DFT (r2SCAN) gives SrCaN4 (P4/mmm) a maximum local magnetic moment of 0.27 Bohr magnetons, a volume magnetization μ0M of 0.00 T and a Fermi-level spin polarization magnitude of 52 %.
DFT (r2SCAN) gives the (021) surface of ScGe2 (Cmcm) an E_surf of 1.1 J/m^2.
r2SCAN+rVV10, with independent particles gives Ca7Bi3O2 (Cmmm) an extinction coefficient κ of the film at a wavelength of 365 nm of 1.76 and a film refractive index at 365 nm of 3.01.
r2SCAN+rVV10 predicts that MgGeN2 (I-42d) has a calculated density of 4.45 g/cm3, an energy relative to competing phases of 26 meV per atom and an atomisation energy per atom of 4.63 eV/atom. In the lab, MgGeN2 (Pna21) shows a density of 4.41 g/cm³ (X-ray density, X-ray powder diffraction).